HSE gives Mg substituting for Co in La2CoAlO6 (space group R-3) (1 in 4) a computed gap between filled and empty levels of 0.000 eV, a net spin moment of the cell of 1 μB and a largest spin moment on one atom of 0.045 μB.
mBEEF gives the neutral Mg self-interstitial in TiMg7H16 (space group Fm-3m) (supercell of 24 atoms) (remark: doubtful) a spin polarisation near the Fermi level of -28.35 %.
HISS+SOC predicts that Au4Pd2Ca (space group I4/mmm) has a density of states within about 0.4 eV of the Fermi level of 0.234 states/eV per atom.
GW (G0W0 from PBEsol) predicts that the (100) surface of PbSr4Se5 (space group I4/m) (film thickness 9.8 Å) has a computed band gap of 3.08 eV.
r²SCAN gives an Y dopant on a Ca site in AgCaGe2 (space group Pnma) (1-in-8 replacement) a lattice constant a of 6.946 Å, a lattice constant b of 4.368 Å, a lattice constant c of 11.16 Å, a mean distance from the doped site to its 14 nearest neighbours of 3.312 Å and a change in volume per atom of -0.873 %.
BEEF-vdW gives Ga3N2P (space group Imm2) a computed band gap of 0.18 eV.
r²SCAN gives a neutral Co vacancy (site 2 of 5) in LaHfCo10 (space group Pmmm) (24-atom cell) a density of states within about 0.4 eV of the Fermi level of 0.893 states/eV per atom, a spin polarisation near the Fermi level of -60.24 %, a net spin moment of the cell of 28.41 μB and a largest spin moment on one atom of 1.814 μB.
WC gives LaSc3As4Te4 (space group Pm) (remark: doubtful: it includes the strain energy of another functional's geometry) an energy of mixing from ScAsTe and LaAsTe in the Pnma structure of 25.95 meV/atom.
HSE gives the (11-20) surface of Au3ZnSn3 (space group R-3) (7.9 Å film) a computed band gap of 0.00 eV.
GGA-PBEsol predicts that Ta2La2O5Se2 (space group I4/mmm) has a computed band gap of 0.00 eV.
GGA-PBEsol gives the (100) surface of alpha-thorium tetrachloride (film thickness 6.4 Å) (remark: doubtful: the cells may differ in a second way, such as a distortion that only some of them made, so their differences needn't come from the stated change) a surface energy of 0.11 J/m².
GGA-PBEsol predicts that the (10-10) surface of Sn8Co (space group P-62m) (film thickness 6.9 Å) (remark: doubtful) has a density of states within about 0.2 eV of the Fermi level of 0.537 states/eV per atom.